Computed values

According to MS0, a neutral barium vacancy defect in Ba2Au2SnAs (P-6m2, hexagonal) (24-atom cell) has a density of electronic states g(E) within roughly 0.4 eV on either side of the Fermi level of 0.490 states/eV per atom.
At the optB88-vdW level, Sr2Pd3InGe4 (C222, orthorhombic) shows a density of electronic states g(E) within roughly 0.4 eV on either side of the Fermi level of 0.437 states/eV per atom.
At the r2SCAN+D3(BJ) level, bromine on the selenium site in TiNbSe (P4/nmm, tetragonal) (1 in 8) shows a density of electronic states g(E) within roughly 0.4 eV on either side of the Fermi level of 0.573 states/eV per atom.
According to HSE06, TaVSi2As2 (P4mm) has a density of electronic states g(E) within roughly 0.4 eV on either side of the Fermi level of 0.175 states/eV per atom.
At the r2SCAN level, tantalum on the zirconium site in YZr3N4 (Pm-3m, cubic) (1 in 12) shows a density of electronic states g(E) within roughly 0.4 eV on either side of the Fermi level of 0.299 states/eV per atom.
At the r2SCAN+SOC level, a neutral magnesium vacancy defect in MgTiPdIn (P4mm, tetragonal) (32-atom cell) shows a density of electronic states g(E) within roughly 0.4 eV on either side of the Fermi level of 0.736 states/eV per atom.
According to r2SCAN, cadmium on the bismuth site in Rh3GeBi2 (Cm, monoclinic) (1 in 12) has a density of electronic states g(E) within roughly 0.4 eV on either side of the Fermi level of 0.496 states/eV per atom.
According to r2SCAN, a neutral aluminum-on-silicon antisite defect in La3AuAl3Si2 (P31m, trigonal) (27-atom cell) has a density of electronic states g(E) within roughly 0.4 eV on either side of the Fermi level of 0.427 states/eV per atom.